DFT results

r²SCAN with spin–orbit coupling run on BaCa₂Sb₂ [P3̄m1, trigonal], electron transport finished: Seebeck coefficient at 900 K (doping 1e+18 per cm³) = -671 μV/K, Seebeck coefficient at 900 K (doping 1e+19 per cm³) = -474 μV/K, Seebeck coefficient at 900 K (doping 1e+20 per cm³) = -279 μV/K, Seebeck coefficient at 900 K (doping 1e+21 per cm³) = -104 μV/K
r²SCAN run on CuPdO₂ [Pmna, orthorhombic] finished: vibrational free energy (50 K) = 64 meV/atom, vibrational free energy (100 K) = 63 meV/atom, vibrational free energy (200 K) = 53 meV/atom, vibrational free energy (298 K) = 36 meV/atom, vibrational free energy (600 K) = -52 meV/atom, vibrational free energy (1000 K) = -224 meV/atom
HSE run on Ga4SbAs3 [P-43m], Ga 2p3/2 core level finished: binding energy from the valence band top = 1113.84 eV
r²SCAN+rVV10 and r²SCAN run on MgCd₃Te₄ [Amm2, orthorhombic] finished: largest longitudinal e = 0.13 C/m², largest longitudinal d = 3.4 pC/N, largest shear d = 5.9 pC/N, size of hydrostatic d = 0.1 pC/N, largest longitudinal g = 40.1 mV m/N, largest thickness coupling k2 = 0.3 %
r²SCAN+rVV10 run on Cd2ZnSe3 [Imm2] finished: rms displacement along one axis at 0 K (Cd) = 0.047 Å, rms displacement along one axis at 0 K (Zn) = 0.050 Å, rms displacement along one axis at 0 K (Se) = 0.045 Å
HSE06 with spin–orbit coupling run on NbVO₅ [P4/nmm, tetragonal], p-type transport finished: Seebeck coefficient at 300 K (doping 1e+18 per cm³) = 720 μV/K, Seebeck coefficient at 300 K (doping 1e+19 per cm³) = 522 μV/K, Seebeck coefficient at 300 K (doping 1e+20 per cm³) = 329 μV/K, Seebeck coefficient at 300 K (doping 1e+21 per cm³) = 151 μV/K
r²SCAN run on Sc₅CuIn₃ [P6₃/mcm, hexagonal] (remark: has imaginary modes; without LO-TO splitting) finished: highest zone-center phonon = 258 cm-1
r²SCAN run on dilead molybdate [C2/m, monoclinic] finished: strongest infrared line = 809 cm-1, strongest infrared line's intensity = 1519 km/mol, total infrared intensity = 6606 km/mol, highest polar longitudinal frequency = 917 cm-1
r²SCAN run on Cu₂SiS₃ [Cmc2₁, orthorhombic] (remark: without LO-TO splitting) finished: highest zone-center phonon = 553 cm-1
r²SCAN run on CuAuF₆ [R3̄, rhombohedral] finished: magnetic moment = 0.00 μB/atom
r²SCAN run on Ag₆HfF₁₂ [R3̄, rhombohedral] finished: mean phonon frequency = 179 cm-1, Debye temperature of the mean phonon frequency = 344 K, widest phonon gap = 102 cm-1, zero point energy = 33.3 meV/atom, isochoric specific heat at 298 K = 0.413 J/(g K)
r²SCAN with spin–orbit coupling run on PrTeCl [P4/nmm] (remark: The undoped crystal's own electrons and holes change the coefficient by 10 μV/K or more up to 10¹⁸ per cm³ at 600 K and up to 10¹⁹ at 900 K, and the second set's often at heavier doping and lower temperature too. Those values hang on the gap, and on giving electrons and holes the same relaxation time. r2SCAN usually makes a gap too narrow. In the DFT code and without spin-orbit coupling, HSE06 gives these bands a gap of 1.01 eV) finished: undoped conductivity over relaxation time (a, 300 K) = 0.00027 ×10¹⁸ per Ω m s, undoped conductivity over relaxation time (a, 600 K) = 0.057 ×10¹⁸ per Ω m s, undoped conductivity over relaxation time (a, 900 K) = 0.44 ×10¹⁸ per Ω m s, undoped conductivity over relaxation time (c, 300 K) = 6.2e-05 ×10¹⁸ per Ω m s, undoped conductivity over relaxation time (c, 600 K) = 0.015 ×10¹⁸ per Ω m s, undoped conductivity over relaxation time (c, 900 K) = 0.13 ×10¹⁸ per Ω m s